We ran hybrid DFT (HSE06) on Tl substituting for Hg in Mg2HgSe3 (space group Cc) (1 in 6) (remark: doubtful) and found that its total spin moment per cell is 1 Bohr magnetons.

We ran DFT-PBEsol on the point defect Ir_Si in 2H-silicon carbide (space group #186) (4.17% Ir-doped) and found that its total spin moment per cell is 1 Bohr magnetons and its maximum local spin moment is 0.223 Bohr magnetons.

We ran DFT-PBEsol on the point defect Vac_O× (next to 1 Mn and 2 Sc) in orthorhombic Sc₂MnTeO₈ (space group #65) (24-atom host supercell) and found that its total spin moment per cell is 7.968 Bohr magnetons and its maximum local spin moment is 3.256 Bohr magnetons.

When the point defect Vac_Si× in monoclinic SrAlSiN₃ (space group #4) (48-atom host supercell) is calculated with DFT-PBEsol (remark: doubtful: the moment doesn't fit the electron count, so bands are partly filled on this k-mesh), the total spin moment per cell is 3.113 Bohr magnetons and the maximum local spin moment is 0.617 Bohr magnetons.